DFT results

Zr<sub>6</sub>ScMgSi<sub>8</sub> [C2] | rVV10 (remark: doubtful: it includes the strain energy of another functional's geometry) | enthalpy of mixing ΔH<sub>mix</sub> from the Imm2 end members ScZr<sub>3</sub>Si<sub>4</sub> and MgZr<sub>3</sub>Si<sub>4</sub>: 7.873 meV atom⁻¹